Within DFT (r2SCAN), the (101̄0) hexagonal CSSc₂ surface (space group P6₃/mmc) is found to have an ionisation energy of 4.5 eV.

Within r²SCAN+rVV10, the (100) orthorhombic Be₂CuN₅P₂ surface (space group Cmc2₁) is found to have an ionisation energy of 4.6 eV.

the (010) monoclinic AlCsS₂ surface (space group C2/c) was studied in DFT (r2SCAN), where its ionisation energy equals 4.8 eV.

the (210) orthorhombic Al₃AsGaSb₃ surface (space group Pmn2₁) was studied in r²SCAN+rVV10, where its ionisation energy equals 5.1 eV.

The (21-34) surface of CoSc3O6 (space group R-3) (no spin) was studied in DFT (r2SCAN), where its ionisation energy equals 4.5 eV.

the (0001) hexagonal Ba₅FO₁₂V₃ surface (space group P6₃/m) was studied in DFT (r2SCAN), where its ionisation energy equals 5.6 eV.

the (101̄) triclinic C₂₁Sc₁₇Ta₄Ti₄ surface (space group P1̄) was studied in DFT (r2SCAN), where its ionisation energy equals 2.9 eV.

Within r²SCAN+U, the (213̄1) rhombohedral CrLi₂O₄ surface (space group R3̄) (non-spin-polarized) is found to have an ionisation energy of 7.1 eV.